{"formula": "C_i at the asymmetric 31° (-5 -3 4)/(-3 2 1) GB in θ-CuAl2", "case": "stability rank 50 (of 95 sites, from the most stable down) by ML interatomic potential, 0.91 solute atoms per nm² of area", "xc": "DFT (r2SCAN)", "shortest C-Al distance [Å]": 1.98, "Voronoi volume of the C solute [Å³]": 9.8}